DFT results

| Formula | Space group | Method | Theoretical band gap [eV] |
|---|---|---|---|
| SnPtS$_{2}$Te$_{2}$ | Cm | DFT-PBEsol | 0.00 |